| formula | symmetry | functional | remark | E_f [eV atom⁻¹] | experiment |
|---|---|---|---|---|---|
| H4NaRb3 | No. 42 | PET-MAD-S 1.6 (machine-learned potential) | - | -0.20 | - |
| Sb2Ta3V3 | No. 25 | DFT-PBE | - | -0.09 | - |
| Pd6Si2Ge | P-62c | DFT-PBEsol | - | -0.71 | - |
| IrAgCd4Ga2 | R3m | DFT-PBE | doubtful: it includes the strain energy of another functional's geometry | 0.04 | - |
| N6Sc5V | No. 164 | AM05 | doubtful: it includes the strain energy of another functional's geometry | -2.05 | - |
| AgCu7O4 | No. 166 | DFT-PBE | doubtful: it includes the strain energy of another functional's geometry | -0.33 | - |
| BNi3 | No. 62 | DFT-PBEsol | - | -0.30 | formation enthalpy = -88.9 kJ/mol (orthorhombic, 298 K) |
| BiS4SbSn | No. 160 | rSCAN | doubtful: it includes the strain energy of another functional's geometry | -0.34 | - |